First-principles data

HSE06 run on wurtzite AlN (space group P63mc), Cr on Al's site, charge 0, spin 3/2, about Cs symmetry, nucleus: Cr with 4 N at 1.95 to 1.98 Å, part of the defect and with the most spin (remark: transition-metal guests' couplings missed their lab check; the orbital term is left out, and may be large) finished: weakest principal component of the chromium-53 hyperfine interaction = 16.8 MHz, second-strongest principal component of the chromium-53 hyperfine interaction = 18.4 MHz, ⁵³Cr A-tensor principal component of largest magnitude = 31.0 MHz, core spin-polarisation contribution to the ⁵³Cr Fermi contact term = 51.3 MHz